HSE06 run on orthorhombic TiSn3O8 (titanium tin oxide) [Immm, no. 71], substitutional chlorine impurity at the oxygen site (Cl_O), Wyck. pos. 8m, x/a = 0.24, y/b = 0, z/c = 0.19 (remark: further charges may be stable) finished: transition level ε(+/0) measured from the VBM = 3.18 eV, transition level ε(+/0) measured down from the CBM = 0.60 eV
HSE06 run on monoclinic Cu2HfTe3 (copper hafnium telluride) [C2/m, no. 12], native copper interstitial (Cu_i) finished: transition level ε(+/0) measured from the VBM = 0.49 eV, transition level ε(+/0) measured down from the CBM = 0.06 eV
HSE06 run on hexagonal CaGa2As2 (calcium gallium arsenide) [P63/mmc, no. 194], substitutional silicon impurity at the arsenic site (Si_As) finished: transition level ε(0/-) measured from the VBM = 0.00 eV, transition level ε(0/-) measured down from the CBM = 0.48 eV
HSE06 run on orthorhombic Sr2BN2F [Pnma, no. 62], boron vacancy defect (v_B) finished: transition level ε(-/3-) measured from the VBM = 3.74 eV, transition level ε(-/3-) measured down from the CBM = 0.00 eV
r2SCAN with HSE06 band edges run on scheelite-type SrZnF4, strontium-on-zinc antisite defect (Sr_Zn) finished: transition level ε(+/0) measured from the VBM = 1.83 eV, transition level ε(+/0) measured down from the CBM = 5.78 eV
DD-RSH-CAM run on monoclinic YWN3 (yttrium tungsten nitride) [P21/m, no. 11], interstitial hydrogen (H_i) finished: transition level ε(+/0) measured from the VBM = 2.74 eV, transition level ε(+/0) measured down from the CBM = 0.03 eV
r2SCAN+rVV10 with HSE06 band edges run on monoclinic TiSnO3 (titanium tin oxide) [P21/m, no. 11], tin vacancy defect (v_Sn) (remark: further charges may be stable) finished: transition level ε(0/2-) measured from the VBM = 0.82 eV, transition level ε(0/2-) measured down from the CBM = 2.27 eV
r2SCAN with HSE06 band edges run on AgCuCdSiS4 [I-4], Al on Si's site finished: transition level ε(0/-) measured from the VBM = 0.17 eV, transition level ε(0/-) measured down from the CBM = 1.95 eV
r2SCAN with HSE06 band edges run on Ag3AuSe2 [I4132], F on Se's site finished: transition level ε(+/-) measured from the VBM = 0.77 eV, transition level ε(+/-) measured down from the CBM = 0.12 eV
r2SCAN run on cubic Sc2O3, scandium vacancy defect (v_Sc) (remark: the host may rearrange around v_Sc(+1)) finished: transition level ε(+/0) measured from the VBM = 0.24 eV
DD-RSH-CAM run on tetragonal CuGa3As2Se2 [P-4m2, no. 115], selenium-on-arsenic antisite defect (Se_As) finished: transition level ε(+/0) measured from the VBM = 1.29 eV, transition level ε(+/0) measured down from the CBM = 0.00 eV
PBE0 run on cubic Y2O3 [Ia-3, no. 206], hafnium–zirconium complex (Hf_Y–Zr_Y) finished: transition level ε(2+/+) measured from the VBM = 5.20 eV, transition level ε(+/0) measured from the VBM = 5.33 eV, transition level ε(0/-) measured from the VBM = 5.82 eV
HSE06 run on YBS3O12 [C2/c], interstitial O finished: transition level ε(+/0) measured from the VBM = 1.51 eV, transition level ε(+/0) measured down from the CBM = 6.06 eV, transition level ε(0/-) measured from the VBM = 3.79 eV, transition level ε(0/-) measured down from the CBM = 3.77 eV, transition level ε(-/2-) measured from the VBM = 3.93 eV, transition level ε(-/2-) measured down from the CBM = 3.63 eV
r2SCAN with HSE06 band edges run on rhombohedral BiScO3 (bismuth scandium oxide) [R3c, no. 161], substitutional zirconium impurity at the scandium site (Zr_Sc) (remark: further charges may be stable) finished: transition level ε(+/-) measured from the VBM = 3.59 eV, transition level ε(+/-) measured down from the CBM = 0.70 eV
r2SCAN+rVV10 with HSE06 band edges run on monoclinic Sn5(BF4)F9 [P21/c, no. 14], substitutional oxygen impurity at the fluorine site (O_F), 4e site (0.36, 0.64, 0.61) finished: transition level ε(+/-) measured from the VBM = 1.88 eV, transition level ε(+/-) measured down from the CBM = 3.05 eV
r2SCAN run on monoclinic ZrO2 [P21/c], Ca on Zr's site next to Sr on Zr's site (remark: the host may rearrange around Ca_Zr–Sr_Zr(0); the host may rearrange around Ca_Zr–Sr_Zr(-2)) finished: transition level ε(0/2-) measured from the VBM = 0.63 eV
r2SCAN with HSE06 band edges run on MgAl2O4 spinel [Fd-3m], Be on Al's site finished: transition level ε(3+/2+) measured from the VBM = 0.14 eV, transition level ε(3+/2+) measured down from the CBM = 7.04 eV, transition level ε(0/-) measured from the VBM = 2.33 eV, transition level ε(0/-) measured down from the CBM = 4.84 eV
HSE06 run on triclinic Li8Ta2O9 (lithium tantalum oxide) [P-1, no. 2], lithium vacancy defect (v_Li), atomic position 2i: 0.45, 0.12, 0.26 finished: transition level ε(0/-) measured from the VBM = 1.04 eV, transition level ε(0/-) measured down from the CBM = 4.53 eV
r2SCAN run on HfZrO4 [Pc], interstitial O next to interstitial O, an ordered alloy (remark: O_i–O_i(-4) may not be converged) finished: transition level ε(0/4-) measured from the VBM = 1.35 eV
r2SCAN with HSE06 band edges run on Zn2SnSiN4 [Pmn21], Ni on Sn's site (remark: further charges may be stable) finished: transition level ε(+/0) measured from the VBM = 0.47 eV, transition level ε(+/0) measured down from the CBM = 2.08 eV, transition level ε(0/-) measured from the VBM = 1.14 eV, transition level ε(0/-) measured down from the CBM = 1.41 eV, transition level ε(-/2-) measured from the VBM = 2.35 eV, transition level ε(-/2-) measured down from the CBM = 0.20 eV
r2SCAN+rVV10 with HSE06 band edges run on monoclinic Cs3Al2Sb3 (cesium aluminum antimonide) [P21/m, no. 11], substitutional gadolinium impurity at the cesium site (Gd_Cs), 2e site (0.96, 0.25, 0.6) (remark: 4f levels left out) finished: transition level ε(2+/+) measured from the VBM = 0.50 eV, transition level ε(2+/+) measured down from the CBM = 0.75 eV, transition level ε(+/0) measured from the VBM = 0.79 eV, transition level ε(+/0) measured down from the CBM = 0.47 eV
HSE06 run on fergusonite YTaO4 [C2/c, no. 15], substitutional titanium impurity at the tantalum site (Ti_Ta) (remark: further charges may be stable) finished: transition level ε(2+/+) measured from the VBM = 0.59 eV, transition level ε(2+/+) measured down from the CBM = 5.13 eV, transition level ε(+/-) measured from the VBM = 1.01 eV, transition level ε(+/-) measured down from the CBM = 4.71 eV, transition level ε(-/2-) measured from the VBM = 4.94 eV, transition level ε(-/2-) measured down from the CBM = 0.78 eV
HSE06 run on trigonal ordered Cd0.5Zn0.5Te [P3m1, no. 156], substitutional aluminum impurity at the zinc site (Al_Zn) finished: transition level ε(+/0) measured from the VBM = 1.67 eV, transition level ε(+/0) measured down from the CBM = 0.02 eV
HSE06 run on tetragonal Cd4BeS5 (cadmium beryllium sulfide) [I-4, no. 82], substitutional chlorine impurity at the sulfur site (Cl_S), Wyckoff site 2c, atomic coordinates 0, 0.5, 0.25 finished: transition level ε(+/0) measured from the VBM = 2.56 eV, transition level ε(+/0) measured down from the CBM = 0.03 eV